Calculated properties

Task: estimate the r2SCAN with HSE06 band edges result for a Pr atom occupying a Ga lattice site (Pr_{Ga}) in alpha-Ga4GeO8 (4i site at (0.46, 0, 0.28), under the growth conditions most favorable for the defect) (remark: further charges may be stable).
Answer: energy of formation for net charge 0 with the electron chemical potential at the VBM 1.63 eV

Q: What does DFT (r2SCAN) give for rhombohedral Ca3GeN3 [R-3, rhombohedral]?
A: The nearest-neighbour Ge–N distance is 1.90 Å and the nearest-neighbour Ca–N distance is 2.40 Å.